First-principles data

NaN3 (R-3m); DFT-LDA (remark: doubtful: it includes the strain energy of another functional's geometry); formation energy -0.32 eV per atom; vs observed: formation enthalpy = 5.19 kcal/mol (298 K)
TaAlN₂ (P3m1, trigonal); MACE-MPA-0 (machine-learned potential); formation energy -0.98 eV per atom
WGeC2 (P3m1); PET-OMAD-S (machine-learned potential); formation energy 0.63 eV per atom
Ru₃Pd (Pm-3m, cubic); PET-OMAD-S (machine-learned potential); formation energy 0.27 eV per atom
MgHg2Te3 (I-4m2); PET-OMAD-S (machine-learned potential); formation energy -0.36 eV per atom
B₂NAs (P-4m2, tetragonal); DFT (PBE); formation energy 0.11 eV per atom
half-Heusler TaCoSn; DFT (PBEsol); formation energy -0.34 eV per atom
hexagonal lithium iodate; PBEsol+D3; formation energy -1.04 eV per atom; vs observed: formation enthalpy = -122.35 kcal/mol, or -1.0611 eV/atom (298 K)
ordered Sn₀.₂₅Si₀.₂₅Ge₀.₅ (P-4m2, tetragonal); DFT (PBEsol); formation energy 0.06 eV per atom
YGaN₂ (P3m1, trigonal); SevenNet-l3i5 (machine-learned potential); formation energy -0.83 eV per atom
AgCu₂Sn (P-6m2, hexagonal); DFT (PBEsol); formation energy 0.18 eV per atom
LaAgPb₂ (P4/nmm, tetragonal); optB88-vdW; formation energy -0.36 eV per atom
ScAgSn (F-43m, cubic); PET-OMAD-S (machine-learned potential); formation energy -0.51 eV per atom
AgNi (P-3m1, trigonal); DFT (PBEsol); formation energy 0.22 eV per atom
RuNbN₂ (P-3m1, trigonal); DFT (PBEsol); formation energy -0.18 eV per atom
GeSSe (P3m1, trigonal); LAK (remark: doubtful: it includes the strain energy of another functional's geometry); formation energy -0.11 eV per atom